Crystal  Space group  System  Method  Remark  Surface energy [J/m2]
Ta5Pt  Cmmm  (010) surface, 6.7 Å film  HSE06  doubtful: it includes the strain energy of another functional's geometry  3.2
PtBiSb  P2_13  (001) surface plane, 6.6 Å film  r2SCAN  -  0.7